Relaxed structures from a DFT study of a free-standing (-111) film of 6 cation layers cut from monoclinic (P21/c) Hf0.5Zr0.5O2; Hf and Zr in alternate planes, bare, doped with 1 Be for Hf and 1 O vacancy per 44 Å² cell

They can include metastable forms, forms that only their symmetry keeps from distorting, and reference structures, such as a clean host or a free molecule. Many lattices were held, and may come from another functional. Learned potentials proposed many of the starting structures, and made any amorphous part.

A film (1 Be, 11 Hf, 47 O and 12 Zr atoms), relaxed in r2SCAN+rVV10:
71
Lattice="6.7262 0 0 3.2387 6.5365 0 0 0 31.9" pbc="T T F"
O 8.479 4.408 6.982
O 5.535 3.561 7.428
O 0.25 0.231 7.527
O 3.381 2.371 7.841
Zr 3.512 4.506 7.844
Hf 5.369 1.614 8.144
O 4.016 0.012 8.172
Zr 2.057 0.907 8.407
Hf 7.117 4.5 8.431
O 7.319 2.36 8.924
O 5.142 5.459 9.125
O 2.336 4.578 9.47
O 5.105 1.917 10.098
O 2.352 1.191 10.489
O 6.867 4.304 10.705
Zr 7.088 2.118 11.031
O 0.176 0.06 11.135
Hf 5.36 5.677 11.258
Zr 8.83 5.046 11.451
O 4.07 4.127 11.591
Hf 3.838 2.109 11.728
O 7.312 6.466 12.024
O 1.883 3.012 12.244
O 5.768 2.207 12.597
O 5.132 6.114 13.273
O 9.073 5.312 13.662
O 3.601 1.897 13.863
Zr 7.081 6.224 14.176
O 6.893 4.182 14.282
Hf 2.107 3.306 14.438
Zr 5.585 2.632 14.604
O 7.544 1.734 14.721
Hf 3.845 6.246 14.859
O 4.079 4.055 15.177
O 5.36 0.622 15.394
O 5.78 6.337 15.764
O 1.891 3.703 16.422
O 5.84 2.907 16.815
O 3.602 6.034 17.008
Zr 3.858 3.829 17.323
O 3.667 1.786 17.469
Hf 5.603 0.898 17.591
Zr 2.35 0.229 17.765
O 7.548 5.869 17.879
Hf 7.321 3.845 18.016
O 0.844 1.652 18.34
O 5.361 4.764 18.548
O 2.54 3.947 18.885
O 5.412 1.24 19.602
O 2.597 0.517 20.006
O 7.079 3.625 20.143
Zr 7.328 1.418 20.493
O 3.698 5.922 20.642
Hf 5.615 5.026 20.796
Zr 2.356 4.385 20.865
O 4.298 3.448 20.985
Hf 4.09 1.437 21.173
O 7.592 5.758 21.46
O 2.066 2.412 21.717
O 6.044 1.588 22.126
O 5.455 5.167 22.837
O 2.695 4.647 23.045
O 3.692 1.079 23.147
Be 4.231 4.544 23.544
Zr 7.512 5.552 23.612
Hf 2.367 2.558 23.787
Zr 5.924 1.837 24.143
O 7.279 3.644 24.239
O 4.278 3.257 24.437
O 1.107 1.222 24.46
O 5.248 0.122 24.918

A film (1 Be, 11 Hf, 47 O and 12 Zr atoms), relaxed in r2SCAN+rVV10:
71
Lattice="6.7262 0 0 3.2387 6.5365 0 0 0 31.9" pbc="T T F"
O 8.498 4.39 7.012
O 5.553 3.549 7.458
O 0.267 0.224 7.563
O 3.399 2.372 7.909
Zr 3.529 4.499 7.876
O 4.026 0.004 8.175
Hf 5.386 1.605 8.177
Zr 2.075 0.895 8.444
Hf 7.134 4.494 8.46
O 7.337 2.352 8.962
O 5.16 5.449 9.158
O 2.344 4.601 9.496
O 5.127 1.88 10.135
O 2.37 1.171 10.527
O 6.885 4.293 10.74
Zr 7.104 2.105 11.066
O 0.198 0.051 11.202
Hf 5.377 5.661 11.301
Zr 8.848 5.032 11.484
O 4.077 4.107 11.591
Hf 3.859 2.094 11.761
O 7.333 6.45 12.071
O 1.901 2.999 12.277
O 5.78 2.231 12.625
O 5.157 6.034 13.32
O 9.095 5.275 13.708
O 3.626 1.872 13.894
Zr 7.101 6.193 14.219
O 6.925 4.158 14.408
Hf 2.133 3.27 14.464
Zr 5.612 2.58 14.649
O 7.553 1.691 14.68
Hf 3.861 6.221 14.914
O 4.109 4.019 15.243
O 5.375 0.589 15.462
O 5.791 6.381 15.785
O 1.946 3.52 16.469
O 5.861 2.802 16.857
O 3.624 5.997 17.055
Zr 3.892 3.771 17.363
Hf 5.619 0.845 17.737
O 3.719 1.761 17.733
Zr 2.377 0.173 17.807
O 7.558 5.82 17.82
Hf 7.358 3.786 18.009
O 0.864 1.589 18.396
O 5.434 4.677 18.518
O 2.536 4.163 18.868
O 5.509 1.052 19.896
O 2.442 0.211 19.968
O 7.133 3.462 20.108
Zr 0.779 1.269 20.542
O 4.35 3.346 20.583
Hf 5.702 4.819 20.75
Be 4.523 1.84 20.899
Zr 2.397 4.225 20.868
O 3.811 5.782 21.322
O 2.196 2.365 21.506
O 7.514 5.395 21.708
O 4.363 1.621 22.464
O 7.226 1.262 22.773
O 5.485 4.337 22.944
O 2.643 4.279 23.134
Hf 3.928 5.864 23.407
Hf 2.462 2.188 23.561
Zr 7.383 5.201 23.686
Zr 5.593 2.179 23.923
O 2.495 0.1 24.108
O 7.42 3.256 24.437
O 8.93 6.528 24.407
O 3.936 2.536 24.888

A film (1 Be, 11 Hf, 47 O and 12 Zr atoms), relaxed in r2SCAN+rVV10:
71
Lattice="6.7262 0 0 3.2387 6.5365 0 0 0 32.3" pbc="T T F"
O 8.488 4.402 7.008
O 5.545 3.551 7.45
O 0.259 0.219 7.556
O 3.392 2.356 7.858
Zr 3.523 4.493 7.869
O 4.031 0.001 8.217
Hf 5.38 1.604 8.17
Zr 2.067 0.898 8.433
Hf 7.127 4.487 8.456
O 7.328 2.349 8.946
O 5.152 5.447 9.147
O 2.351 4.549 9.496
O 5.114 1.924 10.123
O 2.36 1.188 10.511
O 6.877 4.295 10.729
O 0.182 0.051 11.136
Zr 7.097 2.111 11.056
Hf 5.369 5.671 11.275
Zr 8.839 5.041 11.473
O 4.084 4.123 11.63
Hf 3.847 2.105 11.75
O 7.32 6.463 12.037
O 1.893 3.006 12.27
O 5.781 2.184 12.624
O 5.133 6.145 13.28
O 9.083 5.315 13.676
O 3.609 1.902 13.885
Zr 7.091 6.229 14.189
O 6.902 4.181 14.271
Hf 2.118 3.312 14.456
Zr 5.591 2.644 14.626
O 7.561 1.748 14.782
Hf 3.857 6.252 14.869
O 4.079 4.066 15.196
O 5.372 0.627 15.401
O 5.79 6.299 15.763
O 1.896 3.757 16.446
O 5.844 2.943 16.83
O 3.612 6.063 17.037
O 3.668 1.809 17.409
Zr 3.857 3.856 17.355
Hf 5.598 0.922 17.596
Zr 2.351 0.276 17.763
O 7.539 5.89 17.905
Hf 7.337 3.865 18.022
O 7.563 1.715 18.337
O 5.358 4.755 18.591
O 2.578 3.952 18.962
O 5.454 1.216 19.593
O 2.499 0.543 19.873
O 7.047 3.656 20.185
Zr 7.412 1.455 20.473
Hf 5.769 5.255 20.698
O 3.756 5.822 20.812
Zr 2.231 4.456 20.945
Be 4.857 0.881 20.973
O 7.629 5.96 21.259
O 2.19 2.455 21.582
O 5.808 1.664 21.947
O 5.582 4.959 22.692
O 2.471 4.497 23.018
O 1.032 0.794 23.59
O 3.817 0.841 23.571
Hf 2.403 2.376 23.593
Zr 5.769 1.686 23.969
Zr 7.257 5.36 24.09
Hf 4.119 5.329 24.155
O 7.314 3.191 24.333
O 4.179 3.179 24.444
O 9.033 6.294 24.874
O 5.742 5.474 25.292

A film (1 Be, 11 Hf, 47 O and 12 Zr atoms), relaxed in r2SCAN+rVV10:
71
Lattice="6.7262 0 0 3.2387 6.5365 0 0 0 32.3" pbc="T T F"
O 8.509 4.386 7.002
O 5.565 3.536 7.445
O 0.277 0.206 7.552
O 3.41 2.344 7.859
Zr 3.543 4.478 7.865
Hf 5.398 1.589 8.166
O 7.286 6.524 8.206
Zr 2.085 0.884 8.429
Hf 7.147 4.474 8.45
O 7.346 2.335 8.943
O 5.17 5.433 9.143
O 2.367 4.541 9.49
O 5.132 1.903 10.119
O 2.378 1.17 10.508
O 6.894 4.28 10.725
O 0.2 0.035 11.139
Zr 7.114 2.094 11.053
Hf 5.386 5.654 11.272
Zr 8.856 5.024 11.469
O 4.1 4.105 11.618
Hf 3.865 2.088 11.748
O 7.338 6.445 12.036
O 1.911 2.988 12.267
O 5.798 2.173 12.621
O 5.152 6.116 13.279
O 9.102 5.293 13.674
O 3.627 1.882 13.883
Zr 7.109 6.207 14.188
O 6.922 4.16 14.28
Hf 2.137 3.29 14.456
Zr 5.611 2.62 14.625
O 7.578 1.724 14.773
Hf 3.875 6.228 14.87
O 4.098 4.042 15.198
O 5.39 0.603 15.401
O 5.807 6.283 15.763
O 1.916 3.721 16.449
O 5.862 2.913 16.832
O 3.63 6.035 17.037
O 3.687 1.779 17.42
Zr 3.875 3.825 17.357
Hf 5.615 0.892 17.599
Zr 2.368 0.246 17.766
O 7.556 5.858 17.901
Hf 7.355 3.834 18.025
O 0.854 1.684 18.341
O 5.376 4.724 18.593
O 2.596 3.923 18.965
O 5.472 1.176 19.598
O 2.516 0.509 19.877
O 7.063 3.621 20.189
Zr 7.428 1.42 20.477
Hf 5.786 5.221 20.702
O 3.773 5.787 20.819
Be 4.876 0.843 20.979
Zr 2.249 4.419 20.95
O 7.646 5.923 21.266
O 2.205 2.419 21.588
O 5.826 1.627 21.952
O 5.599 4.923 22.696
O 2.489 4.46 23.024
O 1.049 0.758 23.599
O 3.834 0.805 23.575
Hf 2.42 2.34 23.599
Zr 5.787 1.649 23.975
Zr 7.273 5.325 24.093
Hf 4.136 5.292 24.161
O 7.331 3.155 24.337
O 4.196 3.142 24.452
O 9.049 6.257 24.879
O 5.76 5.438 25.298

A film (1 Be, 11 Hf, 47 O and 12 Zr atoms), relaxed in r2SCAN+rVV10:
71
Lattice="6.7262 0 0 3.2387 6.5365 0 0 0 32.4" pbc="T T F"
O 8.516 4.435 7.023
O 5.572 3.584 7.464
O 0.286 0.251 7.571
O 3.419 2.389 7.872
Zr 3.55 4.526 7.885
O 4.057 0.034 8.23
Hf 5.407 1.637 8.182
Zr 2.094 0.93 8.447
Hf 7.153 4.521 8.471
O 7.353 2.382 8.96
O 5.178 5.48 9.164
O 2.376 4.583 9.512
O 5.138 1.957 10.134
O 2.385 1.219 10.526
O 6.901 4.329 10.743
Zr 7.121 2.144 11.068
O 0.208 0.084 11.152
Hf 5.393 5.704 11.295
Zr 8.862 5.078 11.488
O 4.107 4.157 11.648
Hf 3.872 2.136 11.762
O 7.341 6.495 12.056
O 1.917 3.041 12.278
O 5.802 2.213 12.632
O 5.155 6.174 13.304
O 9.104 5.353 13.694
O 3.633 1.935 13.9
Zr 7.107 6.262 14.216
O 6.916 4.216 14.278
Hf 2.135 3.347 14.454
Zr 5.617 2.666 14.634
O 7.578 1.778 14.762
Hf 3.88 6.292 14.895
O 4.102 4.097 15.208
O 5.39 0.657 15.43
O 5.807 6.348 15.798
O 1.894 3.775 16.435
O 5.883 2.931 16.828
O 3.637 6.113 17.068
Zr 3.875 3.869 17.329
O 3.678 1.839 17.482
Hf 5.622 0.958 17.627
Zr 2.382 0.281 17.825
O 7.562 5.933 17.901
Hf 7.363 3.91 18.039
O 0.881 1.737 18.444
O 5.381 4.739 18.539
O 2.554 4.045 18.88
O 5.446 1.331 19.635
O 2.497 0.352 19.993
O 7.158 3.875 20.271
Zr 0.667 1.323 20.545
Hf 5.503 5.018 20.739
O 4.264 3.403 20.846
Be 4.867 2.011 20.871
Zr 2.41 4.208 20.925
O 3.577 5.897 20.932
O 2.052 2.312 21.704
O 5.874 1.752 22.031
O 5.756 5.098 22.736
O 2.33 4.523 23.014
O 1.005 0.787 23.689
O 3.838 0.82 23.686
Hf 2.362 2.356 23.67
Zr 5.764 1.666 24.03
Hf 4.1 5.33 24.168
Zr 7.254 5.327 24.262
O 4.166 3.209 24.392
O 7.314 3.167 24.493
O 9.053 6.242 24.968
O 5.652 5.447 25.377

A film (1 Be, 11 Hf, 47 O and 12 Zr atoms), relaxed in r2SCAN+rVV10:
71
Lattice="6.7262 0 0 3.2387 6.5365 0 0 0 32.3" pbc="T T F"
O 8.484 4.375 6.997
O 5.541 3.524 7.44
O 0.254 0.193 7.546
O 3.387 2.329 7.846
Zr 3.519 4.466 7.858
Hf 5.375 1.577 8.16
O 7.264 6.512 8.207
Zr 2.062 0.872 8.422
Hf 7.123 4.461 8.445
O 7.322 2.323 8.937
O 5.146 5.421 9.137
O 2.346 4.524 9.486
O 5.107 1.897 10.112
O 2.354 1.161 10.501
O 6.871 4.269 10.718
Zr 7.09 2.084 11.047
O 0.176 0.024 11.13
Hf 5.363 5.644 11.265
Zr 8.832 5.014 11.463
O 4.077 4.097 11.619
Hf 3.839 2.078 11.74
O 7.313 6.436 12.028
O 1.885 2.98 12.26
O 5.773 2.159 12.615
O 5.128 6.115 13.272
O 9.073 5.288 13.668
O 3.599 1.875 13.874
Zr 7.081 6.202 14.183
O 6.893 4.155 14.264
Hf 2.109 3.284 14.451
Zr 5.58 2.619 14.615
O 7.55 1.719 14.773
Hf 3.847 6.222 14.858
O 4.069 4.038 15.185
O 5.362 0.603 15.39
O 5.781 6.273 15.763
O 1.882 3.728 16.441
O 5.839 2.916 16.823
O 3.597 6.035 17.013
Zr 3.847 3.823 17.35
O 3.643 1.775 17.367
Hf 5.597 0.901 17.573
Zr 2.317 0.255 17.752
O 7.539 5.868 17.925
Hf 7.328 3.829 18.024
O 7.527 1.652 18.385
O 5.34 4.755 18.574
O 2.577 3.919 18.949
O 5.331 1.319 19.557
O 2.655 0.549 19.898
O 7.029 3.652 20.158
Be 4.176 0.714 20.335
Zr 7.235 1.455 20.611
Hf 5.745 5.194 20.718
O 3.756 5.846 20.726
Zr 2.214 4.449 20.925
O 7.618 5.95 21.177
O 2.151 2.454 21.56
O 5.913 1.915 22.013
O 5.594 4.983 22.696
O 2.509 4.523 22.967
O 1.053 0.803 23.575
O 3.85 0.859 23.566
Hf 2.426 2.388 23.572
Zr 5.791 1.737 23.957
Zr 7.283 5.388 24.123
Hf 4.125 5.345 24.173
O 4.183 3.209 24.448
O 7.375 3.226 24.361
O 9.057 6.288 24.876
O 5.756 5.504 25.303

A film (1 Be, 11 Hf, 47 O and 12 Zr atoms), relaxed in r2SCAN+rVV10:
71
Lattice="6.7262 0 0 3.2387 6.5365 0 0 0 32.2" pbc="T T F"
O 8.479 4.403 7.019
O 5.536 3.554 7.46
O 0.252 0.22 7.564
O 3.382 2.359 7.866
Zr 3.514 4.496 7.879
O 4.02 0.003 8.22
Hf 5.37 1.607 8.179
Zr 2.059 0.901 8.441
Hf 7.119 4.489 8.467
O 7.319 2.351 8.957
O 5.143 5.449 9.161
O 2.342 4.558 9.509
O 5.101 1.925 10.13
O 2.353 1.185 10.52
O 6.868 4.299 10.741
Zr 7.089 2.112 11.068
O 0.176 0.051 11.16
Hf 5.362 5.674 11.286
Zr 8.83 5.038 11.489
O 4.077 4.127 11.646
Hf 3.837 2.107 11.762
O 7.31 6.464 12.056
O 1.885 3.004 12.277
O 5.768 2.181 12.625
O 5.133 6.141 13.304
O 9.072 5.32 13.697
O 3.599 1.912 13.908
Zr 7.084 6.234 14.209
O 6.903 4.188 14.282
Hf 2.1 3.309 14.497
Zr 5.578 2.665 14.631
O 7.533 1.735 14.777
Hf 3.845 6.246 14.869
O 4.067 4.097 15.206
O 5.35 0.612 15.433
O 5.804 6.302 15.821
O 1.943 3.598 16.492
O 5.784 2.945 16.753
O 3.554 6.075 17.044
Zr 3.95 3.877 17.357
Hf 5.733 1.135 17.533
O 3.737 1.65 17.549
Zr 2.253 0.251 17.796
Be 8.173 3.233 17.905
O 0.912 1.777 18.27
O 5.402 4.886 18.508
O 2.492 3.913 18.835
O 5.452 1.103 19.53
O 2.626 0.498 19.913
O 7.114 3.494 20.364
Zr 7.361 1.397 20.51
O 3.687 5.87 20.589
Hf 5.657 4.926 20.665
O 4.321 3.36 20.864
Zr 2.341 4.327 20.901
Hf 4.134 1.334 21.157
O 7.574 5.748 21.441
O 2.203 2.23 21.728
O 6.065 1.526 22.093
O 5.386 5.273 22.679
O 2.583 4.495 23.032
O 3.893 1.085 23.272
Hf 2.428 2.519 23.765
Zr 7.301 5.45 23.775
Zr 5.847 1.798 24.078
O 7.246 3.38 24.112
O 1.127 0.991 24.221
Hf 4.183 5.427 24.264
O 4.183 3.231 24.669
O 8.944 6.378 24.768
O 5.937 5.537 25.181

A film (1 Be, 11 Hf, 47 O and 12 Zr atoms), relaxed in r2SCAN+rVV10:
71
Lattice="6.7262 0 0 3.2387 6.5365 0 0 0 32.2" pbc="T T F"
O 8.491 4.43 6.997
O 5.549 3.582 7.451
O 0.26 0.261 7.558
O 3.394 2.4 7.881
Zr 3.526 4.533 7.86
O 4.027 0.039 8.202
Hf 5.382 1.639 8.182
Zr 2.067 0.941 8.44
Hf 7.133 4.523 8.448
O 7.327 2.385 8.962
O 5.154 5.484 9.143
O 2.346 4.612 9.479
O 5.119 1.93 10.14
O 2.362 1.217 10.522
O 6.882 4.321 10.728
Zr 7.09 2.138 11.082
O 0.188 0.083 11.172
Hf 5.374 5.696 11.26
Zr 8.843 5.061 11.465
O 4.076 4.148 11.585
Hf 3.857 2.132 11.773
O 7.322 6.481 12.04
O 1.899 3.035 12.291
O 5.776 2.258 12.65
O 5.16 6.117 13.28
O 9.045 5.339 13.654
O 3.605 1.86 13.902
Zr 7.1 6.229 14.185
O 6.917 4.206 14.447
Hf 2.145 3.304 14.471
Zr 5.563 2.662 14.698
O 7.555 1.73 14.759
Hf 3.872 6.2 14.822
O 4.101 4.097 15.011
O 5.368 0.574 15.451
O 5.766 6.453 15.812
O 1.991 3.677 16.497
O 5.818 2.708 16.878
O 3.576 5.822 17.064
Be 3.042 4.367 17.425
Hf 5.758 0.801 17.552
O 7.514 5.947 17.785
Zr 5.514 6.467 17.808
Zr 7.279 3.726 18.012
O 0.938 1.522 18.301
O 5.462 4.668 18.62
O 2.552 3.996 18.842
O 5.434 1.22 19.538
O 2.66 0.458 19.941
O 7.158 3.492 20.16
Zr 0.676 1.333 20.473
O 3.73 5.849 20.564
Hf 5.665 4.922 20.73
Zr 2.408 4.31 20.877
O 4.357 3.366 21.026
Hf 4.163 1.321 21.146
O 7.6 5.683 21.447
O 2.187 2.253 21.697
O 6.114 1.498 22.076
O 5.399 5.37 22.708
O 2.628 4.529 23.053
O 3.916 1.096 23.254
Hf 2.462 2.54 23.743
Zr 7.336 5.476 23.79
O 7.259 3.402 24.027
Zr 5.875 1.823 24.058
O 1.163 1.032 24.273
Hf 4.207 5.459 24.297
O 4.22 3.239 24.659
O 8.969 6.412 24.78
O 5.975 5.531 25.203

A film (1 Be, 11 Hf, 47 O and 12 Zr atoms), relaxed in r2SCAN+rVV10:
71
Lattice="6.7262 0 0 3.2387 6.5365 0 0 0 32.2" pbc="T T F"
O 8.379 4.534 6.983
O 5.415 3.753 7.438
O 6.857 0.498 7.533
Zr 3.395 4.753 7.857
O 3.825 0.269 7.951
Hf 5.249 1.83 8.198
O 3.278 2.688 8.183
Zr 1.929 1.147 8.446
Hf 6.989 4.761 8.405
O 7.188 2.593 9.01
O 5.028 5.699 9.117
O 8.874 5.143 9.399
O 5.032 1.876 10.191
O 2.233 1.313 10.537
O 6.755 4.518 10.662
Zr 6.906 2.309 11.12
O 3.884 4.262 11.273
Hf 5.254 5.827 11.271
Zr 8.723 5.218 11.417
O 6.864 0.287 11.517
Hf 3.712 2.277 11.764
O 4.019 0.075 12.103
O 1.739 3.223 12.194
O 5.558 2.754 12.704
O 5.19 5.563 13.326
O 9.089 5.301 13.611
O 3.111 1.765 13.714
Be 5.531 3.914 13.869
Zr 7.187 6.384 14.23
Zr 2.098 3.396 14.419
O 6.942 4.255 14.506
Hf 3.864 6.001 14.919
O 4.152 3.968 15.04
O 5.597 0.521 15.355
O 2.428 0.145 15.642
O 2.015 3.276 16.397
O 5.911 2.708 16.974
O 3.701 5.757 16.974
Zr 4 3.555 17.295
Hf 5.698 0.726 17.535
O 3.778 1.565 17.613
O 7.595 5.626 17.55
Zr 2.442 0.018 17.747
Hf 7.434 3.636 17.995
O 0.946 1.398 18.321
O 5.47 4.596 18.548
O 2.651 3.824 18.848
O 5.525 0.874 19.589
O 2.707 0.257 19.951
O 7.205 3.357 20.105
Zr 0.722 1.146 20.449
Hf 5.715 4.758 20.726
O 3.797 5.671 20.696
O 4.409 3.165 20.904
Zr 2.456 4.129 20.898
Hf 4.224 1.137 21.151
O 7.647 5.494 21.475
O 2.24 2.082 21.693
O 6.158 1.409 22.071
O 5.485 5.032 22.732
O 2.681 4.308 23.055
O 3.972 0.885 23.251
Hf 2.517 2.328 23.749
Zr 7.39 5.256 23.813
Zr 5.941 1.615 24.058
O 1.215 0.788 24.169
O 7.35 3.188 24.155
Hf 4.264 5.231 24.298
O 4.271 3.024 24.672
O 9.031 6.203 24.781
O 6.019 5.358 25.217
